First-principles data

crystal  symmetry  functional  result
Ba9Mg4N  I4/m  r²SCAN  barium 5p occupation number per atom 6.0; normalized first moment of the occupied Ba 5p projected density of states about E<sub>F</sub> -14.42 eV; nitrogen 2p occupation number per atom 4.8; normalized first moment of the occupied N 2p projected density of states about E<sub>F</sub> -1.89 eV
ordered Rb<sub>0.5</sub>K<sub>0.5</sub>SnBi  P3m1, no. 156  r²SCAN+rVV10  rubidium 4p occupation number per atom 6.0; centroid of the occupied Rb 4p PDOS (E<sub>VBM</sub> = 0) -12.65 eV; potassium 3p occupation number per atom 6.0; centroid of the occupied K 3p PDOS (E<sub>VBM</sub> = 0) -15.29 eV; tin 5s occupation number per atom 1.7; centroid of the occupied Sn 5s PDOS (E<sub>VBM</sub> = 0) -6.87 eV
KInThBr6  P-31c  r²SCAN+rVV10  thorium 5f occupation number per atom 0.6; centroid of the occupied Th 5f PDOS (E<sub>VBM</sub> = 0) -1.78 eV; bromine 4p occupation number per atom 5.4; centroid of the occupied Br 4p PDOS (E<sub>VBM</sub> = 0) -2.09 eV
C5H6N2S  C2/c  r²SCAN+rVV10  carbon 2p occupation number per atom 2.7; centroid of the occupied C 2p PDOS (E<sub>VBM</sub> = 0) -4.95 eV; hydrogen 1s occupation number per atom 0.6; centroid of the occupied H 1s PDOS (E<sub>VBM</sub> = 0) -7.15 eV; nitrogen 2p occupation number per atom 3.7; centroid of the occupied N 2p PDOS (E<sub>VBM</sub> = 0) -6.14 eV